{"compound": "interfacial diffusion of Sn at the Mo(110)/TiN(111) coincidence interface with Ti-terminated TiN", "system": "coincidence-site match of 14:13 surface cells, θ = 0.8°, TiN strain 0.2%, -2.7%", "method": "r2SCAN", "remark": "this method missed its lab check; an idealized interface", "E_segr vs the solute in its ground-state site in bulk Mo (<0 = bound) [eV]": -0.75}
{"compound": "Zn-doped Σ5 (310)[001] symmetric tilt grain boundary in bcc Mo", "system": "solute coverage of 1.27 nm⁻²", "method": "PBEsol", "remark": "the same calculation in r2SCAN missed its lab check", "ΔE_seg of the lowest-energy segregation site vs. the most stable bulk Mo site (negative = favourable) [eV]": -0.30}